Calculated properties

HfZrO4 (Pc), F on O's site next to W on Hf's site, polar orthorhombic phase, Hf and Zr in alternate (001) planes, charge +1, spin 1, on the O site with 2 Hf and 1 Zr at a mean 2.11 Å, about C1 symmetry, nucleus: Hf with 7 O at 2.03 to 2.24 Å, 3.42 Å from the atom with the most spin by HSE06 (remark: hardly checked against measurements for such a metal; the isotropic part lacks core polarization) → smallest-magnitude principal value of the ¹⁷⁷Hf hyperfine tensor 8.58 MHz, ¹⁷⁷Hf A-tensor eigenvalue of intermediate magnitude 9.05 MHz, ¹⁷⁷Hf A-tensor eigenvalue of largest magnitude 10.1 MHz
ferroelectric orthorhombic HfO₂, defect pair of a Zr dopant on a Hf site and a C dopant on an O site (Zr_Hf–C_O), charge -1, spin 1/2, on the O site with 4 Hf at a mean 2.18 Å, about C1 symmetry, nucleus: Hf with 6 O at 2.08 to 2.31 Å and 1 C at 2.22 Å, 2.22 Å from the atom with the most spin by HSE06 (remark: this charge is never the stable one; the electron may be partly the host's own; the isotropic part lacks core polarization) → smallest-magnitude principal value of the ¹⁷⁷Hf hyperfine tensor 69.4 MHz, ¹⁷⁷Hf A-tensor eigenvalue of intermediate magnitude 70.6 MHz, ¹⁷⁷Hf A-tensor eigenvalue of largest magnitude 105 MHz